First-principles data

At the HSE06 hybrid DFT level, C-site Cl neighboring a N interstitial in 4H-carborundum [P63mc] (4H polytype, charge -1, spin 1/2, on the hexagonal site of C, about Cs symmetry, nucleus: Si with 4 C at 1.84 to 1.90 Å and 1 Si at 2.51 Å, 2.51 Å from the atom with the most spin, mean of 2 alike) (remark: rough, as it's sensitive to the k-mesh; the isotropic part lacks core polarization) shows a ²⁹Si HFC Axx (principal value of smallest magnitude) of -26.8 MHz, an intermediate-magnitude principal value of the ²⁹Si hyperfine tensor of -27.0 MHz and a ²⁹Si principal hyperfine coupling constant of largest magnitude of -30.6 MHz.
At the HSE06 hybrid DFT level, B on Si's site next to Si on N's site in β-Si3N4 [P63/m] (charge +1, spin 1/2, on the N site with 3 Si at a mean 1.73 Å, about C1 symmetry, nucleus: Si with 1 N at 1.94 Å, 1 B at 2.17 Å and 2 Si at 2.21 Å, part of the defect and with the most spin) (remark: the isotropic part lacks core polarization) shows a ²⁹Si HFC Axx (principal value of smallest magnitude) of -201 MHz, an intermediate-magnitude principal value of the ²⁹Si hyperfine tensor of -203 MHz and a ²⁹Si principal hyperfine coupling constant of largest magnitude of -384 MHz.
According to HSE06 hybrid DFT, Zr-site Y in zircon (ZrSiO4) (charge 0, spin 1/2, about C1 symmetry, nucleus: Si with 4 O at 1.61 to 1.66 Å, 2.93 Å from the atom with the most spin) (remark: the defect's images may have set the spin's place; the isotropic part lacks core polarization) has a ²⁹Si HFC Axx (principal value of smallest magnitude) of 11.8 MHz, an intermediate-magnitude principal value of the ²⁹Si hyperfine tensor of 13.3 MHz and a ²⁹Si principal hyperfine coupling constant of largest magnitude of 13.6 MHz.
At the HSE06 hybrid DFT level, Au at a substitutional site neighboring a Mn interstitial in elemental silicon-I (charge -1, spin 5/2, about C3v symmetry, nucleus: Si with 4 Si at 2.32 to 2.36 Å, 4.82 Å from the atom with the most spin, mean of 3 alike) (remark: sensitive to the k-mesh; the isotropic part lacks core polarization) shows a ²⁹Si HFC Axx (principal value of smallest magnitude) of -8.49 MHz, an intermediate-magnitude principal value of the ²⁹Si hyperfine tensor of -8.58 MHz and a ²⁹Si principal hyperfine coupling constant of largest magnitude of -11.5 MHz.
At the HSE06 hybrid DFT level, Ge-site Sn neighboring the Si vacancy in zinc-blende SiGe (an ordered alloy, charge -1, spin 1/2, about Cs symmetry, nucleus: Si with 3 Ge at 2.39 to 2.45 Å and 1 Sn at 2.73 Å, 4.29 Å from the atom with the most spin, mean of 2 alike) (remark: sensitive to the k-mesh; the isotropic part lacks core polarization) shows a ²⁹Si HFC Axx (principal value of smallest magnitude) of -64.5 MHz, an intermediate-magnitude principal value of the ²⁹Si hyperfine tensor of -64.8 MHz and a ²⁹Si principal hyperfine coupling constant of largest magnitude of -95.9 MHz.